r2SCAN+SOC predicts that the (100) surface of ZrNbGa [I4/mmm] (7.6 Å film) has a work function Φ of 3.68 eV.